First-principles data

| crystal | case | method | remark | result |
|---|---|---|---|---|
| vacant Si site near the boundary between Si₃N₄ and a Si(001) substrate | 1.2 Å into Si from interface 1, site bonded to 2 N and 2 Si | DFT-r2SCAN | one site in one model; the defect moves or rebonds away from this site; includes a wider rearrangement of the stack; its rebonding leaves an atom further out short of a bond; the same calculation in HSE06 missed its lab check | disproportionation energy U_eff for 2 D^q → D^(q+1) + D^(q−1), q = -1 0.63 eV |
| one Si atom replacing C in the vicinity of the SiO₂/4H-SiC(1-100) interface | 0.2 Å from interface 2 in a-SiO₂, coordinated by 1 O and 3 Si | HISS | one site in one model; the same calculation in HSE06 missed its lab check | disproportionation energy U_eff for 2 D^q → D^(q+1) + D^(q−1), q = -1 0.45 eV |
| an N vacancy near the interface of Al2O3 on Al0.25Ga0.75N(0001) | 6.1 Å into the Al0.25Ga0.75N from interface 2, the N face, (000-1), of Al0.25Ga0.75N against Al2O3, at a site bonded to 1 Al + 3 Ga | TASK | one site in one model; the same calculation in HSE06 missed its lab check | disproportionation energy U_eff for 2 D^q → D^(q+1) + D^(q−1), q = +2 -0.31 eV; disproportionation energy U_eff for 2 D^q → D^(q+1) + D^(q−1), q = +1 2.88 eV; disproportionation energy U_eff for 2 D^q → D^(q+1) + D^(q−1), q = 0 0.23 eV |
| vacant O site near the boundary between non-crystalline ZrO₂ and non-crystalline Al₂O₃ | 0.0 Å from interface 1 in a-Al₂O₃, coordinated by 2 Al and 1 Zr | DFT-HSE06 | one site in one model; not converged with the cell's size; an unsure charge correction; a lower structure may be missing; this method missed its lab check | disproportionation energy U_eff for 2 D^q → D^(q+1) + D^(q−1), q = +1 0.28 eV |
| an O vacancy near the interface of SiO2 on Si(111) | 0.6 Å into the amorphous SiO2 from interface 1, at a site bonded to 2 Si | TASK | one site in one model; the same calculation in HSE06 missed its lab check | disproportionation energy U_eff for 2 D^q → D^(q+1) + D^(q−1), q = +1 -0.69 eV |
| Ga on Hf's site near the interface of amorphous HfO2 on amorphous InGa3Zn2O8 | 6.1 Å into the amorphous HfO2 from interface 1, at a site bonded to 7 O | TASK | one site in one model; includes a wider rearrangement of the stack; involves a charge at which the stack's own anions bond to each other; the same calculation in HSE06 missed its lab check | disproportionation energy U_eff for 2 D^q → D^(q+1) + D^(q−1), q = +1 0.48 eV; disproportionation energy U_eff for 2 D^q → D^(q+1) + D^(q−1), q = 0 -0.66 eV |
| vacant Ge site near the boundary between GeO₂ and a Ge(001) substrate | 0.9 Å into the Ge from interface 1, at a site bonded to 2 Ge + 2 O | DFT-HSE06 | one site in one model; includes a wider rearrangement of the stack; the carrier is trapped on other atoms nearby; not converged with the cell's size; this method missed its lab check | disproportionation energy U_eff for 2 D^q → D^(q+1) + D^(q−1), q = -2 0.57 eV |
| interstitial H near the interface of orthorhombic HfO2(100) on amorphous Al2O3 | 3.5 Å into the amorphous Al2O3 from interface 1, bonded to 1 O at charge +1, bonded to 2 Al at charge -1 | DFT-r2SCAN | one site in one model; its depth differs with its charge; the same calculation in HSE06 missed its lab check | disproportionation energy U_eff for 2 D^q → D^(q+1) + D^(q−1), q = 0 -3.12 eV |